crystal & space group & system & functional & result \\
\hline
HfCrCN & P2$_1$/c & - & MACE-MPA-0 (machine-learned potential) & volume 10.2 Å³/atom \\
MnRu2Ga & R-3m & +0.75% biaxial strain in the (10-10) plane & DFT-r2SCAN & total magnetic moment per atom 0.00 μB per atom \\
Ni$_6$Pd$_2$CoFe$_3$ & P4mm & +1.5% (110) biaxial strain, out-of-plane dimension fixed & DFT-r2SCAN & total magnetic moment per atom 1.37 μB per atom \\
LaB$_4$C$_4$ & P$\bar{6}$m2 & - & SCAN & calculated energy band gap 0.00 eV \\